Q: What does DFT-HSE06 give for Li8TiSnO8 (space group Amm2, No. 38) (remark: doubtful)?
A: The orientationally averaged effective hole mass (harmonic average) is 1.888 m0.

Q: What does DFT-r2SCAN give for Li8SnPbO8 (space group Amm2)?
A: The conduction-band effective mass is 0.60 m0.

Q: What does DFT-r2SCAN give for CsVCl6 (space group F-43m, No. 216)?
A: The V/N is 32.7 A^3/atom.

Task: estimate the DFT (LDA) result for VInSbF6 (space group P3, No. 143) (spins up-up-down).
Answer: net spin moment 0.11 μB/atom

Q: What does DFT-r2SCAN give for SbAuF6 (space group Fm-3m)?
A: The lattice parameter a is 8.701 angstrom, the ρ is 4.362 g/cc and the average nearest-neighbor distance is 1.974 angstrom.

Q: What does DFT (LDA) give for LiVPtZn (space group F-43m, No. 216)?
A: The formation energy is -0.39 eV atom⁻¹.

Q: What does DFT-r2SCAN give for MnCo2Pt5 (space group Cmmm)?
A: The mean density of states in a window of roughly ±0.2 eV centred on E_F is 0.767 states/eV per atom, the spin polarisation in the vicinity of the Fermi level is -19.75 % and the largest local magnetic moment (spin contribution) is 3.888 Bohr magnetons.

Q: What does HSE06+BSE give for YLuC3N6 (space group Cm, No. 8) (on the lattice of YScC3N6) (remark: doubtful)?
A: The E_b (lowest direct exciton) is 0.779 eV and the first bright exciton energy E_X is 3.086 eV.

When Tl2S (R-3) is measured, the formation enthalpy is -97.1 kJ/mol (298 K).
Q: What does DFT-r2SCAN give for Tl2S (space group C2/m, No. 12)?
A: The formation energy is -0.39 eV atom⁻¹.

In experiments on unstrained MnCo2Si (Fm-3m), the saturation moment per atom is 1.27 μB.
Task: estimate the DFT (LDA) result for Heusler MnCo2Si (space group Fm-3m, No. 225) (-2% biaxial strain in the (111) plane) (remark: doubtful: the smearing may have much effect on the result).
Answer: net spin moment 1.24 μB/atom

Task: estimate the PBE0 result for Mg2AgAlSe4 (space group I-42m, No. 121).
Answer: computed direct gap E_g,dir 3.567 eV

Task: estimate the PET-OMat-S (machine-learned potential) result for Nb3Ir3Ge2Si (space group P-62m, No. 189).
Answer: V/N 15.6 A^3/atom